DFT results

We ran DFT (PBEsol) on the (100) surface of RbICl [P-1] (9.1 Å film) and found that its computed minimum vertical band gap is 1.946 eV.
When the (100) PdCrO₄ surface [#109] (9.5 Å slab) is calculated with r2SCAN meta-GGA, the vacuum work function is 6.30 eV.
When Ti5Mn3In [Imm2] is calculated with DFT (PBEsol), the mean bond length at the Mn site for 12-fold coordination is 2.721 Å.
When Bi₄Y₃InO₁₂ [#1] is calculated with MACE-MPA-0 (machine-learned potential), the Hill shear modulus is 40.35 GPa, the VRH Young's modulus is 103.6 GPa, the maximum zone-centre vibrational frequency of the computational cell is 541.8 cm⁻¹, the energy of mixing ΔE_mix (reference states: BiInO₃ and BiYO₃, both in space group Pna21) is 3.161 meV/atom, the Poisson's ratio (Hill) is 0.283 and the longitudinal wave velocity of the polycrystalline aggregate is 4.218 km s⁻¹.
We ran r2SCAN meta-GGA on a N dopant on an O site (next to 1 Sn) in Sr₄MnSnO₈ [#123] (1/16 substitution) (remark: not the ground state; doubtful) and found that its spin polarisation near the Fermi level is 93.53 %.
We ran DFT (PBEsol) on the (001) NiBi₂O₆ surface [#136] (4.9 Å slab) and found that its mean nearest-neighbour (NN) spacing is 1.936 Å, its vertical distance between the film's topmost and bottommost nuclei is 3.223 Å and its shortest interatomic distance is 1.836 Å.
When In₈GaSi [#1] is calculated with OFR2, the mean density of states in a window of roughly ±0.4 eV centred on EF is 0.440 states/eV per atom.
When a neutral Al-on-As antisite (site 2 of 4) in In4Al3As4Sb3 [Cm] (42-atom cell, from the pure elements) is calculated with r2SCAN meta-GGA, the E_f is 2.38 eV.
We ran DFT-LDA on MnRhCl₆ [#5] and found that its net magnetization is 0.50 μB per atom.
When LiMnPO5 [P-1] is calculated with DFT (PBEsol), the computed largest energy gap near the Fermi level is 0.762 eV and the computed HOMO-LUMO gap is 0.762 eV.
When a neutral Sb antisite on the As site (site 1 of 4) in Al₇As₄Sb₃ [#8] (relative to the pure elements, supercell of 28 atoms) is calculated with HSE06 hybrid DFT, the E_f is 0.68 eV.
We ran r2SCAN meta-GGA on a vanadium dopant on a Se site (site 2 of 2) in β-selenium(IV) oxide (1/8 substitution) (remark: doubtful: it includes the strain energy of another functional's geometry) and found that its substitutional energy is -4.83 eV.
We ran SevenNet-l3i5 (machine-learned potential) on Th₂PAsO [#10] and found that its bulk modulus K is 91 GPa.
When S substituting for Te in Cu2CdSnTe4 [I-42m] (6.25% S) is calculated with HSE06 hybrid DFT, the computed HOMO-LUMO gap is 0.651 eV.
When the (100) SrMgAu₅ surface [#119] (14.3 Å slab) is calculated with r2SCAN meta-GGA, the E_surf is 0.96 J m-2.
When a two-dimensional (2D) nanosheet of InGa₅Te₄S₂ [#8] (number of layers: 1) is calculated with HSE06+D3(BJ), the computed band-gap energy is 2.29 eV.
When GdCuOSe [#129] is calculated with LDA+U+SOC, the computed band-gap energy is 1.74 eV.
When ordered Ba₀.₅Sr₀.₅ZnSn [#164] is calculated with PET-OMAD-S (machine-learned potential), the volume per atom is 28.7 Å³ per atom.
We ran HSE06 hybrid DFT on Cs₂LiCoC₆N₆ [#225] and found that its computed largest energy gap near the Fermi level is 6.770 eV and its computed HOMO-LUMO gap is 6.770 eV.
We ran BEEF-vdW on the (010) SrZrPdTe₃ surface [#11] (4.1 Å slab) and found that its computed band-gap energy is 0.78 eV.
We ran mBEEF on a neutral S antisite on the Sn site in Nb₃SnS₆ [#182] (40-atom supercell) and found that its mean density of states in a window of roughly ±0.4 eV centred on EF is 0.436 states/eV per atom.
When the (010) Rb₃LuF₆ surface [#12] (6.6 Å slab) is calculated with HSE06 hybrid DFT, the computed minimum vertical band gap is 7.063 eV.
We ran HSE06 hybrid DFT on a neutral Ti antisite on the Al site (next to 10 Al and 2 Ti) in TiAl₇ [#225] (32-atom supercell) and found that its mean density of states in a window of roughly ±0.4 eV centred on EF is 0.462 states/eV per atom.
When W₂Ru₂CoPdSi₆ [#42] is calculated with r2SCAN meta-GGA, the volume per atom is 15.3 Å³ per atom.